With detailed balance with unit sticking on optB88-vdW//rev-vdW-DF2, we obtain for surface-bound Al(CH3CH(CH2)CH3)I2 on Al3Ta (110), Al-terminated (remark: the same calculation in rev-vdW-DF2 missed its lab check on binding energies) a log10 of the rate constant for desorption in s⁻¹ at 200 °C of -5.8, a log10 of the rate constant for desorption in s⁻¹ at 300 °C of -1.7 and a log10 of the rate constant for desorption in s⁻¹ at 400 °C of 1.3.
With detailed balance with unit sticking on rev-vdW-DF2, we obtain for SiI4 adsorbed on Si-terminated Mo3Si(110) (remark: this method missed its lab check on binding energies; some starts fell apart, so it may be short-lived) a log10 of the rate constant for desorption in s⁻¹ at 200 °C of -9.3, a log10 of the rate constant for desorption in s⁻¹ at 300 °C of -4.8 and a log10 of the rate constant for desorption in s⁻¹ at 400 °C of -1.6.
Calculations on CH2CHOH* on Cu(111) with detailed balance with unit sticking on r2SCAN+rVV10//rev-vdW-DF2 (remark: the same calculation in rev-vdW-DF2 missed its lab check on binding energies) yield a log10 of the rate constant for desorption in s⁻¹ at 200 °C of 9.2, a log10 of the rate constant for desorption in s⁻¹ at 300 °C of 10.3 and a log10 of the rate constant for desorption in s⁻¹ at 400 °C of 11.1.
Calculations on CFCOH* on Rh(211) with detailed balance with unit sticking on optB88-vdW//rev-vdW-DF2 (remark: the same calculation in rev-vdW-DF2 missed its lab check on binding energies) yield a log10 of the rate constant for desorption in s⁻¹ at 200 °C of -29.4, a log10 of the rate constant for desorption in s⁻¹ at 300 °C of -21.0 and a log10 of the rate constant for desorption in s⁻¹ at 400 °C of -15.1.
Calculations on CH2NH on the mixed hafnium/nitrogen-terminated HfN (100) surface with detailed balance with unit sticking on r2SCAN+rVV10//rev-vdW-DF2 (remark: the same calculation in rev-vdW-DF2 missed its lab check on binding energies) yield a log10 of the rate constant for desorption in s⁻¹ at 200 °C of -8.8, a log10 of the rate constant for desorption in s⁻¹ at 300 °C of -4.3 and a log10 of the rate constant for desorption in s⁻¹ at 400 °C of -1.2.
With detailed balance with unit sticking on optB88-vdW//rev-vdW-DF2, we obtain for SiH4 surface species on a NiSi2(111) slab with silicon termination (remark: the same calculation in rev-vdW-DF2 missed its lab check on binding energies) a log10 of the rate constant for desorption in s⁻¹ at 200 °C of 11.4, a log10 of the rate constant for desorption in s⁻¹ at 300 °C of 11.7 and a log10 of the rate constant for desorption in s⁻¹ at 400 °C of 11.9.
With detailed balance with unit sticking on rev-vdW-DF2, we obtain for SiH3N(CH3)2 adsorbed on Si-terminated MnP-type RhSi(011) (axes b < a < c) (remark: this method missed its lab check on binding energies; some starts fell apart, so it may be short-lived) a log10 of the rate constant for desorption in s⁻¹ at 200 °C of 0.5, a log10 of the rate constant for desorption in s⁻¹ at 300 °C of 3.6 and a log10 of the rate constant for desorption in s⁻¹ at 400 °C of 5.8.
Calculations on CH3F on the mixed aluminum/iridium-terminated IrAl (110) surface with detailed balance with unit sticking on optB88-vdW//rev-vdW-DF2 (remark: the same calculation in rev-vdW-DF2 missed its lab check on binding energies) yield a log10 of the rate constant for desorption in s⁻¹ at 200 °C of 11.7, a log10 of the rate constant for desorption in s⁻¹ at 300 °C of 12.1 and a log10 of the rate constant for desorption in s⁻¹ at 400 °C of 12.4.
With detailed balance with unit sticking on optB88-vdW//rev-vdW-DF2, we obtain for HiPr-amd adsorbed on Al/Ni-terminated NiAl(110) (HiPr-amd: N,N'-diisopropylacetamidine) (remark: the same calculation in rev-vdW-DF2 missed its lab check on binding energies) a log10 of the rate constant for desorption in s⁻¹ at 200 °C of 3.0, a log10 of the rate constant for desorption in s⁻¹ at 300 °C of 5.7 and a log10 of the rate constant for desorption in s⁻¹ at 400 °C of 7.6.
With detailed balance with unit sticking on rev-vdW-DF2, we obtain for Si2Cl6 surface species on a TaSi2(10-12) slab with silicon termination (remark: this method missed its lab check on binding energies) a log10 of the rate constant for desorption in s⁻¹ at 200 °C of 12.1, a log10 of the rate constant for desorption in s⁻¹ at 300 °C of 12.9 and a log10 of the rate constant for desorption in s⁻¹ at 400 °C of 13.4.
Calculations on CH3NH2 adsorbate on Ru/Si-terminated RuSi(110) in the CsCl structure with detailed balance with unit sticking on RPBE//rev-vdW-DF2 (remark: the same calculation in rev-vdW-DF2 missed its lab check on binding energies) yield a log10 of the rate constant for desorption in s⁻¹ at 200 °C of 12.4, a log10 of the rate constant for desorption in s⁻¹ at 300 °C of 13.1 and a log10 of the rate constant for desorption in s⁻¹ at 400 °C of 13.5.
With detailed balance with unit sticking on r2SCAN+rVV10//rev-vdW-DF2, we obtain for adsorbed AlCp(N(CH3)2)2 on the Al–Co-terminated (110) surface of CoAl (remark: the same calculation in rev-vdW-DF2 missed its lab check on binding energies; the program warned about an electronic state; the slab's lower magnetic state isn't used) a log10 of the rate constant for desorption in s⁻¹ at 200 °C of -20.6, a log10 of the rate constant for desorption in s⁻¹ at 300 °C of -13.3 and a log10 of the rate constant for desorption in s⁻¹ at 400 °C of -8.1.
Calculations on Ru(CH3)Cp(CO)2 adsorbed on Ru(0001) with detailed balance with unit sticking on rev-vdW-DF2 (remark: this method missed its lab check on binding energies) yield a log10 of the rate constant for desorption in s⁻¹ at 200 °C of -10.9, a log10 of the rate constant for desorption in s⁻¹ at 300 °C of -5.7 and a log10 of the rate constant for desorption in s⁻¹ at 400 °C of -2.0.
With detailed balance with unit sticking on optB88-vdW//rev-vdW-DF2, we obtain for BHF2* on W(110) (remark: the same calculation in rev-vdW-DF2 missed its lab check on binding energies) a log10 of the rate constant for desorption in s⁻¹ at 200 °C of 4.9, a log10 of the rate constant for desorption in s⁻¹ at 300 °C of 7.0 and a log10 of the rate constant for desorption in s⁻¹ at 400 °C of 8.4.
With detailed balance with unit sticking on optB88-vdW//rev-vdW-DF2, we obtain for SiCl3N(C(CH3)(NCH(CH3)2))(CH(CH3)2) adsorbed on Ni/Si-terminated NiSi(111) (remark: the same calculation in rev-vdW-DF2 missed its lab check on binding energies; a lower, chelated state may have been missed) a log10 of the rate constant for desorption in s⁻¹ at 200 °C of 7.1, a log10 of the rate constant for desorption in s⁻¹ at 300 °C of 9.4 and a log10 of the rate constant for desorption in s⁻¹ at 400 °C of 10.9.
With detailed balance with unit sticking on r2SCAN+rVV10//rev-vdW-DF2, we obtain for Zn adatom on Ni(111) (remark: the same calculation in rev-vdW-DF2 missed its lab check on binding energies) a log10 of the rate constant for desorption in s⁻¹ at 200 °C of -5.2, a log10 of the rate constant for desorption in s⁻¹ at 300 °C of -1.9 and a log10 of the rate constant for desorption in s⁻¹ at 400 °C of 0.4.
With detailed balance with unit sticking on rev-vdW-DF2, we obtain for CF3C(O)CCOH adsorbed on Ir(211) (remark: this method missed its lab check on binding energies) a log10 of the rate constant for desorption in s⁻¹ at 200 °C of -25.8, a log10 of the rate constant for desorption in s⁻¹ at 300 °C of -17.8 and a log10 of the rate constant for desorption in s⁻¹ at 400 °C of -12.2.
With detailed balance with unit sticking on rev-vdW-DF2, we obtain for NbBr5 surface species on a NbSi2(10-12) slab with silicon termination (remark: this method missed its lab check on binding energies; some starts fell apart, so it may be short-lived) a log10 of the rate constant for desorption in s⁻¹ at 200 °C of -11.9, a log10 of the rate constant for desorption in s⁻¹ at 300 °C of -6.7 and a log10 of the rate constant for desorption in s⁻¹ at 400 °C of -3.1.
Calculations on HCHO adsorbed on Al-terminated theta-CuAl2(001) with detailed balance with unit sticking on optB88-vdW//rev-vdW-DF2 (remark: the same calculation in rev-vdW-DF2 missed its lab check on binding energies) yield a log10 of the rate constant for desorption in s⁻¹ at 200 °C of -9.5, a log10 of the rate constant for desorption in s⁻¹ at 300 °C of -4.9 and a log10 of the rate constant for desorption in s⁻¹ at 400 °C of -1.6.
Calculations on MoO2Br* on Mo(110) with detailed balance with unit sticking on r2SCAN+rVV10//rev-vdW-DF2 (remark: the same calculation in rev-vdW-DF2 missed its lab check on binding energies; some starts fell apart, so it may be short-lived) yield a log10 of the rate constant for desorption in s⁻¹ at 200 °C of -45.1, a log10 of the rate constant for desorption in s⁻¹ at 300 °C of -34.0 and a log10 of the rate constant for desorption in s⁻¹ at 400 °C of -26.2.
Calculations on NO on the mixed nitrogen/titanium-terminated TiN (100) surface with detailed balance with unit sticking on rev-vdW-DF2 (remark: this method missed its lab check on binding energies) yield a log10 of the rate constant for desorption in s⁻¹ at 200 °C of -2.8, a log10 of the rate constant for desorption in s⁻¹ at 300 °C of 0.6 and a log10 of the rate constant for desorption in s⁻¹ at 400 °C of 3.0.
With detailed balance with unit sticking on rev-vdW-DF2, we obtain for C2H6 on the mixed aluminum/scandium-terminated Al3Sc (111) surface (remark: this method missed its lab check on binding energies) a log10 of the rate constant for desorption in s⁻¹ at 200 °C of 11.6, a log10 of the rate constant for desorption in s⁻¹ at 300 °C of 12.0 and a log10 of the rate constant for desorption in s⁻¹ at 400 °C of 12.2.
Calculations on HBr adsorbed on N-terminated ε-TaN(10-11) with detailed balance with unit sticking on rev-vdW-DF2 (remark: this method missed its lab check on binding energies) yield a log10 of the rate constant for desorption in s⁻¹ at 200 °C of 6.2, a log10 of the rate constant for desorption in s⁻¹ at 300 °C of 7.7 and a log10 of the rate constant for desorption in s⁻¹ at 400 °C of 8.7.
With detailed balance with unit sticking on rev-vdW-DF2, we obtain for Ir(C2H4)2Cp adsorbed on Si-terminated IrSi(011) (axes b < a < c) (remark: this method missed its lab check on binding energies; an adsorbed state has a lower form, perhaps behind a barrier) a log10 of the rate constant for desorption in s⁻¹ at 200 °C of 7.1, a log10 of the rate constant for desorption in s⁻¹ at 300 °C of 9.0 and a log10 of the rate constant for desorption in s⁻¹ at 400 °C of 10.3.